Computed values

Crystal	Space group	Theory	E_f [eV atom⁻¹]
Li₂MoN₂	P3̄m1	HSE	-0.47
AgAsF₆	Fm3̄m	r²SCAN	-2.05
CaAlSi	P6₃/mmc	r²SCAN	-0.43
Cs₂AgCuCl₆	I4/mmm	HSEsol	-1.23
RuIrBr₆	P3̄1m	r2SCAN+rVV10	-0.36
NaLa₆FeI₁₂	R3̄	r2SCAN+rVV10	-1.49
CsBeHBr₂	P2₁2₁2₁	r2SCAN+rVV10	-1.23
Ta3CoTe	P4/nmm	r2SCAN+rVV10	-0.07